{"formula": "Y silicate Y-O bond cleavage by H3PO4 (Y(OH)2(H2O)-OSi(OH)3 cluster, water as solvent)", "case": "3 additional explicit H₂O, etchant at 1 mol L⁻¹, path starting with binding of the new group at the metal center", "xc": "ωB97M-V/C-PCM//B3LYP-D4", "remark": "this method missed its lab check; in ωB97M-V/SMD it lies below a neighboring minimum, so is no barrier from that side; includes the metal's uptake of water; the metal may hold too few waters; forms with a further bridge, which can be much lower, were left out", "G(TS3, Y-O breaking) − ΣG(isolated reactants) at 25 °C [kJ mol⁻¹]": -129.1}
{"formula": "surface reaction MoCl4(ads) + SiI3(ads) → MoCl3(ads) + SiClI3(ads) on Si-terminated Mo3Si(110)", "xc": "harmonic transition-state theory on optB88-vdW//rev-vdW-DF2", "remark": "the same calculation in rev-vdW-DF2 missed its lab check on barriers", "log10 of the forward rate constant in s⁻¹ at 200 °C, per site at unit coverages": 1.5, "log10 of the forward rate constant in s⁻¹ at 300 °C, per site at unit coverages": 3.5, "log10 of the forward rate constant in s⁻¹ at 400 °C, per site at unit coverages": 4.9, "common logarithm of the rate constant of the back reaction in s⁻¹ per site, at 300 °C and unit coverages": 1.6}
{"formula": "NiCl2(10-14)", "case": "reaction Ni* + 2 Cl* + 2 Hacac(g) → Ni vacancy + Ni(acac)2(g) + 2 HCl(g) at a top Ni atom (originally bonded to 5 Cl), lateral cell area of 1.44 nm²", "xc": "rev-vdW-DF2//r2SCAN+rVV10", "remark": "r2SCAN+rVV10 missed its lab check on which materials etch; another spin state is close in energy; its electronic state is in doubt", "overall reaction energy, normalised to the number of atoms removed [eV]": 1.87}
{"formula": "Si-terminated PtSi(011) with adsorbed cyclo[CH2CH2CH2CH2CH2CH2CHCH] (axes b < a < c)", "xc": "detailed balance with unit sticking on RPBE//rev-vdW-DF2", "remark": "the same calculation in rev-vdW-DF2 missed its lab check on binding energies", "lg(k_des/s⁻¹) at T = 200 °C": 9.4, "lg(k_des/s⁻¹) at T = 300 °C": 11.0, "lg(k_des/s⁻¹) at T = 400 °C": 12.1}
{"formula": "In-Ga-Zn oxide (amorphous, 1:1:4 metal atomic ratio)", "case": "O atom (bonded to 1 Ga and 3 Zn at 1.86 to 2.06 Å), no defects, quench #4", "xc": "HSE06 on r2SCAN geometries", "remark": "such values missed their lab check; a learned potential made the glass", "C_Q (e²qQ/h) of ¹⁷O [MHz]": -2.63}
{"formula": "In-Ga-Zn oxide (amorphous, 4:1:1 metal atomic ratio)", "case": "O atom (bonded to 3 In; 3.06 Å from the defect) at an O vacancy holding one H (charge +1; as H on metal; the missing O was bonded to 3 In and 1 Ga; nearest metals In at 2.2 Å, In at 2.2 Å, In at 2.3 Å, Ga at 2.4 Å and In at 3.1 Å)", "xc": "r²SCAN", "remark": "not checked against measurements; a learned potential made the glass; without the cell's charged background, about 0.2 eV higher per unit of positive charge; with the core hole its sign may differ", "initial-state O 1s binding energy relative to the average for oxygen in the defect-free film [eV]": -0.44, "defect-induced initial-state shift in the O 1s binding energy of the same atom [eV]": 0.04}
{"formula": "(101)-oriented α-cristobalite SiO2 with a single-silanol surface concentration of 4.9 × 10¹⁴ cm⁻²", "case": "Cl atom (in Cl4W; bonded to W; Cl-W 2.25 Å; one of 2 alike) of the adsorbed product of the step O-H* + WCl5 → O-WCl4* + HCl, adsorbed at a surface density of 0.61 × 10¹⁴ per cm²", "xc": "HSE06 ΔSCF on r2SCAN+rVV10 geometries", "remark": "its lab check passed, but had no case like this; the product may have lower forms; less sure, as electrons probably drifted into a level that the hole pulls down", "Cl 2p3/2 XPS peak position on a binding-energy scale zeroed at the adsorbate-free surface's vacuum level and calibrated with one measured line [eV]": 205.69}
{"formula": "diamond cubic elemental silicon", "sg": "#227", "case": "B_i, charge 0, spin 1/2, about Cs symmetry, nucleus: Si with 4 Si at 2.32 to 2.38 Å, 4.58 Å from the atom with the most spin", "xc": "PBEsol on HSE06 geometries", "remark": "this charge is never the stable one", "site spin magnetisation (Voronoi-cell integration) [electrons]": 0.033}